Q: What does DFT (LDA) give for a (100) film of La3GeN (about 10 Å thick (on the ordered crystal's own axes), with Lu for the outermost La)?
A: The WF is 2.7 eV.

Task: estimate the optB88-vdW result for TiTaO4 (001) (space group P2/c) (5.0 Å film).
Answer: electronic density of states near the Fermi level (within about 0.2 eV) 0.371 states/eV per atom, near-EF spin polarization 16.64 % and largest local magnetic moment (spin contribution) 0.421 μ_B

Q: What does DFT (r2SCAN) give for a sheet of MoTe2?
A: The lattice constant a is 3.562 Å and the thickness between the outermost atoms is 3.578 Å.

Task: estimate the DFT (PBEsol) result for RbMnCl3 (rubidium trichloromanganate) (space group P4/mbm) (remark: not the ground state).
Answer: net magnetization 1.0 Bohr magnetons per atom

Q: What does optB88-vdW give for A15 Ta3Au (space group Pm-3n)?
A: The electronic density of states near the Fermi level (within about 0.4 eV) is 1.123 states/eV per atom.

Task: estimate the HISS result for an Al atom occupying a Zn lattice site (Al_Zn) (next to 4 Ta and 8 Zn) in TaZn3 (space group P4/mmm) (1 in 24).
Answer: electronic density of states near the Fermi level (within about 0.4 eV) 0.206 states/eV per atom

Task: estimate the DFT (PBEsol) result for Ca2HfO4 (100) (space group Pbam) (11.4 Å film).
Answer: electron affinity (EA) 3.1 eV

Q: What does DFT (r2SCAN) give for GdCuO3 (space group Pnma)?
A: The average volume per atom is 12 Å^3/atom.

Task: estimate the TM result for Hf2TiMoN2 (space group Amm2) (remark: doubtful: it includes the strain energy of another functional's geometry).
Answer: formation energy per atom -1.1 eV/atom

Q: What does DFT (PBEsol) give for a neutral Ni vacancy defect (Vac_Ni) (12-fold site) in Ni12P5 (space group P-1) (34-atom cell)?
A: The average nearest-neighbor outward relaxation at the defect site is -0.049 Å and the largest atomic shift in the host crystal is 0.335 Å.

Q: What does hybrid DFT (HSE06) give for a Zn atom occupying a Co lattice site (Zn_Co) (next to 11 Co and 1 Ga) in Co8Ga (space group I4/mmm) (12.5% Zn)?
A: The electronic density of states near the Fermi level (within about 0.4 eV) is 0.274 states/eV per atom, the near-EF spin polarization is -12.33 %, the net spin magnetization integrated over the cell is 12.1 μ_B and the largest local magnetic moment (spin contribution) is 2.176 μ_B.

Task: estimate the DFT (r2SCAN) result for Zr5Ti4Ir4 (101) (space group I4/m) (7.9 Å film).
Answer: average nearest-neighbour interatomic distance 2.567 Å, separation of the film's two opposite outermost atomic planes 6.712 Å and shortest interatomic distance 2.424 Å

Q: What does GFN1-xTB (tight binding) give for a N atom occupying a C lattice site (N_C) in Si5C (space group Cmc21) (1 in 6)?
A: The electronic density of states near the Fermi level (within about 0.4 eV) is 0.203 states/eV per atom.

Task: estimate the DFT (r2SCAN) result for paramontroseite vanadium(IV) oxide (100) (space group Pnma) (18.5 Å film).
Answer: specific surface energy 0.5 J/m2

Q: What does DFT (r2SCAN) give for the (001) surface of Ti2Au (space group I4/mmm) (11.1 Å film)?
A: The WF is 4.2 eV.

Q: What does hybrid DFT (HSE06) give for a neutral F interstitial in Cs3TeO4F (space group P-43m) (36-atom cell)?
A: The largest atomic shift in the host crystal is 1.816 Å.

Task: estimate the DFT (r2SCAN) result for Hf4B3C (space group Pm-3m).
Answer: average volume per atom 14 Å^3/atom

Task: estimate the optB86b-vdW result for TiMoCoAl (space group F-43m).
Answer: electronic density of states near the Fermi level (within about 0.4 eV) 1.203 states/eV per atom, near-EF spin polarization -1.78 % and largest local magnetic moment (spin contribution) 1.273 μ_B

Task: estimate the PET-OMat-S (machine-learned potential) result for MnCo4Ge6 (001) (space group I-42m) (12.8 Å film).
Answer: specific surface energy 1.4 J/m2

Task: estimate the DFT (r2SCAN) result for Sb substituting for Ge (4-fold site) in Ba2Au4ZnGe3 (space group P-4m2) (6.67% Sb).
Answer: lattice constant a 4.653 Å, lattice constant c 10.54 Å, mean dopant–neighbour distance over the 4 closest atoms 2.791 Å and per-atom volume change ΔV/V0 0.707 %

Q: What does DFT (PBEsol) give for a Bi atom occupying a Si lattice site (Bi_Si) in Zr2Si (dizirconium silicide) (space group I4/mcm) (1 in 8)?
A: The substitution energy E_sub is 1.8 eV.

Q: What does DFT (PBEsol) give for a neutral Ta vacancy defect (Vac_Ta) in a sheet of TaOI2 (32-atom cell) (remark: doubtful: the cell isn't fully relaxed)?
A: The net spin magnetization integrated over the cell is 0.000 μ_B and the largest local magnetic moment (spin contribution) is 0.000 μ_B.

Q: What does TASK give for Hf3SiO8 (space group Immm) (remark: doubtful)?
A: The me* is 1.08 m_e.

Q: What does DFT (PBEsol) give for K2Mg2CuAgSe4 (space group P-1)?
A: The formation energy per atom is -0.9 eV/atom.